formula	system	theory	remark	result
amorphous oxide of Ga and Zn in the atomic ratio 1:5	Zn atom (bonded to 4 O; 3.40 Å from the defect) at an O vacancy (charge +2; the missing O was bonded to 4 Zn; nearest metals Zn at 2.1 Å, Zn at 2.4 Å, Zn at 2.6 Å, Zn at 3.0 Å and Ga at 3.2 Å)	HSE06 on r2SCAN geometries	such values missed their lab check; a learned potential made the glass; includes a lasting rearrangement of the glass	⁶⁷Zn quadrupolar coupling constant C_Q 29.6 MHz
amorphous oxide of Ga and Zn in the atomic ratio 1:2	Zn atom (bonded to 4 O; 2.59 Å from the defect) at interstitial H (charge +1; as a hydroxyl; nearest metals Zn at 2.4 Å, Zn at 2.5 Å, Zn at 2.6 Å, Zn at 3.2 Å and Zn at 3.2 Å)	LAK on r2SCAN geometries	such values missed their lab check; a learned potential made the glass	⁶⁷Zn quadrupolar coupling constant C_Q 24.8 MHz
amorphous oxide of In and Zn in the atomic ratio 1:3	Zn atom (bonded to 3 O at 1.88 to 1.92 Å), defect-free, quenched sample 6	LAK on r2SCAN geometries	such values missed their lab check; a learned potential made the glass	⁶⁷Zn quadrupolar coupling constant C_Q 56.0 MHz
amorphous oxide of In and Zn in the atomic ratio 1:2	Zn atom (bonded to 5 O; to 4 O without the defect; 3.44 Å from the defect) at an O vacancy (charge +2; the missing O was bonded to 2 In and 2 Zn; nearest metals Zn at 2.2 Å, In at 2.5 Å, Zn at 2.6 Å, In at 2.6 Å and Zn at 3.3 Å)	LAK on r2SCAN geometries	such values missed their lab check; a learned potential made the glass	⁶⁷Zn quadrupolar coupling constant C_Q -7.8 MHz
amorphous In-Ga-Zn oxide (In:Ga:Zn = 2:1:3)	Zn atom (bonded to 5 O; to 4 O without the defect; 2.22 Å from the defect) at interstitial H (charge -1; as a hydroxyl; nearest metals Zn at 2.2 Å, In at 2.4 Å, In at 2.6 Å, Zn at 2.7 Å and Zn at 2.8 Å)	LAK on r2SCAN geometries	such values missed their lab check; a learned potential made the glass; it may ionize in a larger cell; metals trap two of the electrons, and in HSE06 such forms are almost never as stable as charge +1	⁶⁷Zn quadrupolar coupling constant C_Q -16.1 MHz
amorphous oxide of In and Zn in the atomic ratio 1:5	Zn atom (bonded to 4 O; 2.85 Å from the defect) at interstitial H (charge -1; as H on metal; nearest metals Zn at 1.7 Å, In at 1.9 Å, In at 2.8 Å, Zn at 2.8 Å and Zn at 2.9 Å)	r2SCAN	such values missed their lab check; a learned potential made the glass; usually not the lowest form at this charge	⁶⁷Zn quadrupolar coupling constant C_Q -19.8 MHz; electric-field-gradient (EFG) asymmetry η 0.85
amorphous phase of In-Ga-Zn-O with 1:3:6 cation stoichiometry	Zn atom (bonded to 3 O at 1.84 to 1.90 Å), defect-free, quenched sample 7	r2SCAN with semicore states	such values missed their lab check; a learned potential made the glass	⁶⁷Zn quadrupolar coupling constant C_Q 61.3 MHz
amorphous oxide of Ga and Zn in the atomic ratio 1:1	Zn atom (bonded to 4 O at 1.90 to 2.09 Å), defect-free, quenched sample 6	LAK on r2SCAN geometries	such values missed their lab check; a learned potential made the glass	⁶⁷Zn quadrupolar coupling constant C_Q 19.5 MHz